Computed values

| compound | system | functional | remark | result |
|---|---|---|---|---|
| Si3Ge (P-4m2) with As on 12.5% of the Ge sites (1.5×10²¹ cm⁻³) | ordered alloy, periodic array of neutral dopants, at the undoped r2SCAN lattice, no spin-orbit coupling | HSE06 on r²SCAN geometries | not checked against measurements | EF − EC (rigid-band approximation, undoped host at the same electron concentration) 0.540 eV; DOS(EF) of the pristine host under equivalent rigid-band electron doping 6.8e+21 per eV per cm³ |
| hexagonal ZnO (P63mc) with B substituting for 2.78% of the Zn atoms (1.2×10²¹ cm⁻³) | without spin-orbit coupling, periodic arrangement of neutral dopant atoms, undoped bulk r2SCAN cell dimensions | TASK on r²SCAN geometries | not checked against measurements | height of the Fermi level above the conduction band bottom in the undoped crystal with the same free-electron density and a uniform neutralising background 1.150 eV |
| germanium (space group Fd-3m) substitutionally doped with antimony to 3.4×10²⁰ atoms/cm³ (0.781 atomic percent) | periodic dopants in charge state q = 0, undoped lattice parameters from r2SCAN, w/o SOC, CB edge taken as Ec(L) | r²SCAN | not checked against measurements | EF − EC (rigid-band approximation, undoped host at the same electron concentration) 0.291 eV; DOS(EF) of the pristine host under equivalent rigid-band electron doping 1.9e+21 per eV per cm³ |
| hexagonal ZnO (P63mc) with H substituting for 6.25% of the O atoms (2.6×10²¹ cm⁻³) | ordered doping, neutral 3m-symmetry centers, lattice parameters constrained to undoped r2SCAN values, excluding spin-orbit coupling | LAK on r²SCAN geometries | not checked against measurements; another form is close in energy, and other methods may prefer it | height of the Fermi level above the conduction band bottom in the undoped crystal with the same free-electron density and a uniform neutralising background 1.746 eV |
| hexagonal ZnO (P63mc) with Nb substituting for 6.25% of the Zn atoms (2.6×10²¹ cm⁻³) | without spin-orbit coupling, periodic arrangement of neutral dopant atoms, undoped bulk r2SCAN cell dimensions | r²SCAN | not checked against measurements | EF − EC (rigid-band approximation, undoped host at the same electron concentration) 1.769 eV; DOS(EF) of the pristine host under equivalent rigid-band electron doping 3.3e+21 per eV per cm³ |
| hexagonal SiC (4H, P6₃mc) containing 7.6×10²⁰ P atoms/cm³ in place of 1.56% of the C atoms | neutral dopant in a periodic supercell, hexagonal site with 4 Si neighbors, undoped r2SCAN lattice parameters, 3m site symmetry, without SOC | HSE06 on r²SCAN geometries | not checked against measurements; another form is close in energy, and other methods may prefer it | EF − EC 0.302 eV |
| germanium (space group Fd-3m) substitutionally doped with antimony to 2.0×10²⁰ atoms/cm³ (0.463 atomic percent) | periodic dopants in charge state q = 0, undoped lattice parameters from r2SCAN, w/o SOC, CB edge taken as Ec(L) | TASK on r²SCAN geometries | not checked against measurements; the sampled k-points may miss some valleys | height of the Fermi level above the conduction band bottom in the undoped crystal with the same free-electron density and a uniform neutralising background 0.200 eV |
| GaAs:Se (F-43m, N_Se = 8.1×10²⁰ cm⁻³, 3.7% of As sites) | without spin-orbit coupling, periodic arrangement of neutral dopant atoms, undoped bulk r2SCAN cell dimensions | HSE06 on r²SCAN geometries | not checked against measurements; the sampled k-points may miss some valleys | height of the Fermi level above the conduction band bottom in the undoped crystal with the same free-electron density and a uniform neutralising background 0.777 eV |
| crystalline InGaZnO4 (R3m) at a substitutional Si doping level of 1.4×10²¹/cm³ (In-site fraction 11.1%) | Ga/Zn layer-ordered crystal, periodic neutral dopants, pristine r2SCAN cell, no SOC | LAK on r²SCAN geometries | not checked against measurements | height of the Fermi level above the conduction band bottom in the undoped crystal with the same free-electron density and a uniform neutralising background 1.312 eV |
| Si (Fd-3m) with Sb on 1.85% of the Si sites (9.2×10²⁰ cm⁻³) | periodic array of neutral dopants, at the undoped r2SCAN lattice, no spin-orbit coupling | r²SCAN | not checked against measurements | height of the Fermi level above the conduction band bottom in the undoped crystal with the same free-electron density and a uniform neutralising background 0.260 eV |
| SnO2 (space group P42/mnm) with 2.08% of the Sn atoms replaced by Nb (5.7×10²⁰ cm⁻³) | without spin-orbit coupling, periodic arrangement of neutral dopant atoms, undoped bulk r2SCAN cell dimensions | LAK on r²SCAN geometries | not checked against measurements; dopant states pin the Fermi level, so the carrier count is an estimate | EF − EC 0.707 eV |
| crystalline Si3Ge (P-4m2) with 2.5×10²⁰ cm⁻³ of As impurities at 2.08% Ge-site occupancy | ordered alloy, neutral dopants in a periodic supercell, undoped r2SCAN lattice parameters, without SOC | LAK on r²SCAN geometries | not checked against measurements; the sampled k-points may miss some valleys | EF − EC 0.225 eV |